Q: What does PET-MAD-S 1.6 (machine-learned potential) give for ZnPd2MgCa (#119)?
A: The shear modulus (Hill average) is 23.23 GPa, the Young's modulus (Hill average) is 62.78 GPa, the elastic constant C11 is 83.69 GPa, the elastic constant C12 is 54.63 GPa, the elastic constant C13 is 62.70 GPa and the elastic constant C33 is 124.4 GPa.

Task: estimate the SevenNet-l3i5 (machine-learned potential) result for V2Zr4C3 (#157) (remark: doubtful: the cell is unstable against strain in DFT).
Answer: bulk modulus 133 GPa

Task: estimate the r2SCAN+rVV10 result for NiTaSi (#216) (biaxial ε_∥ = +2%, (001) plane).
Answer: volume 15 Å³/atom

Q: What does HSE06+D3 give for BiSbTe2Br2 (#6)?
A: The mean distance from the Br site to its 3 nearest neighbours is 3.063 Å.